Q: What does vdW-DF2 give for a neutral tantalum-on-zinc antisite in Ta2MoZn (P4/mmm, no. 123) (32-atom supercell)?
A: The density of states within about 0.4 eV of the Fermi energy is 0.569 states/eV per atom.

Task: estimate the HSE result for Zr3Cu4Si4 (C2/m, no. 12).
Answer: density of states within about 0.4 eV of the Fermi energy 0.330 states/eV per atom

Task: estimate the r²SCAN result for Sc3Ru2Ga (P4/mmm, no. 123).
Answer: E_f -0.69 eV per atom

Task: estimate the r²SCAN result for Pb substituting for Ti in MgTi2O4 (I41/amd) (1 in 8).
Answer: substitution energy E_sub 5.38 eV

Q: What does HSE give for manganese substituting for molybdenum in Mg2Mo3O8 (P63mc, no. 186) (1/6 substitution) (remark: doubtful: a label or description may not fit the structure that was computed)?
A: The computed maximum bandgap in the neighbourhood of the Fermi energy is 1.595 eV, the computed highest occupied to lowest unoccupied eigenvalue gap is 1.595 eV, the M_tot per cell is 1 μ_B and the highest spin moment of any atom is 2.287 μ_B.

Q: What does MACE-MPA-0 (machine-learned potential) give for LiInSe2 (lithium indium selenide) (I41/amd, no. 141)?
A: The E_f is -0.77 eV per atom.

Q: What does rVV10 give for SnGeSSe3 (Cm, no. 8)?
A: The cell volume per atom is 24.5 Å^3/atom.

Task: estimate the DFT-LDA result for Ti substituting for Sc in ScBiSe3 (R3m) (14.3% Ti).
Answer: computed maximum bandgap in the neighbourhood of the Fermi energy 0.859 eV and computed highest occupied to lowest unoccupied eigenvalue gap 0.000 eV

Task: estimate the GGA-PBEsol result for germanium substituting for gallium in Ti10Ga6C (P-31m, no. 162) (1/18 substitution).
Answer: substitution energy E_sub -0.83 eV

Task: estimate the GGA-PBEsol result for the (100) surface of Ti4Fe (I4/m) (3.5 Å film).
Answer: density of states within about 0.2 eV of the Fermi energy 1.236 states/eV per atom

Q: What does r²SCAN give for Y2ScAg3S6 (P31m)?
A: The E_f is -1.54 eV per atom.

Q: What does GGA-PBEsol give for selenium substituting for iodine in H6AlO4I (C2/c, no. 15) (1/4 substitution)?
A: The M_tot per cell is 1 μ_B and the highest spin moment of any atom is 0.498 μ_B.

Q: What does r2SCAN+rVV10 give for zinc substituting for palladium (next to 6 Hg and 3 La) in LaPdHg (P31m, no. 157) (1/9 substitution)?
A: The density of states within about 0.4 eV of the Fermi energy is 0.640 states/eV per atom.

Q: What does r²SCAN give for ThAu2Si2 (I4/mmm, no. 139)?
A: The density of states within about 0.2 eV of the Fermi energy is 0.280 states/eV per atom.

Task: estimate the HSEsol result for gallium substituting for aluminum (4-fold site) in Ca2Al2O5 (dicalcium aluminate) (Fmmm, no. 69) (1/8 substitution).
Answer: computed maximum bandgap in the neighbourhood of the Fermi energy 4.807 eV and computed highest occupied to lowest unoccupied eigenvalue gap 4.807 eV

Q: What does MACE-MPA-0 (machine-learned potential) give for cadmium substituting for indium in Mg2AgInTe4 (I-42m, no. 121) (1/5 substitution)?
A: The substitution energy E_sub is 0.07 eV.

Q: What does r²SCAN give for vanadium substituting for silver in chalcopyrite silver thiogallate (1/8 substitution)?
A: The cell length a is 5.766 Å, the lattice parameter c is 10.30 Å, the mean dopant–neighbour distance over the 4 closest atoms is 2.452 Å and the volumetric strain based on volume per atom is -0.391 %.

Task: estimate the r²SCAN result for Ti8SiGeC4S2 (Imm2, no. 44).
Answer: computed bandgap energy 0.00 eV

Task: estimate the HLE17 result for the (100) surface of Ag3Sn (Imm2) (9.4 Å film) (remark: doubtful).
Answer: density of states within about 0.2 eV of the Fermi energy 0.448 states/eV per atom

Task: estimate the GGA-PBEsol result for the (101) Ta2WSi2 surface (P4/mbm, no. 127) (slab thickness = 12.4 Å).
Answer: density of states within about 0.2 eV of the Fermi energy 0.576 states/eV per atom

Task: estimate the r²SCAN result for bromine substituting for selenium (site 2 of 2) in Zn4SSe3 (I-42m, no. 121) (1/12 substitution).
Answer: substitution energy E_sub 1.79 eV

Task: estimate the r²SCAN result for molybdenum substituting for tungsten (site 1 of 2) in W2Ru3Ir3 (P-6m2, no. 187) (1/6 substitution).
Answer: density of states within about 0.4 eV of the Fermi energy 0.520 states/eV per atom

Task: estimate the SevenNet-l3i5 (machine-learned potential) result for the (100) Zr2N2O surface (I4/mmm, no. 139) (slab thickness = 6.0 Å).
Answer: specific surface energy 0.91 J m⁻²

Task: estimate the PET-OMat-S (machine-learned potential) result for TiV5 (C2/m, no. 12).
Answer: cell volume per atom 14.0 Å^3/atom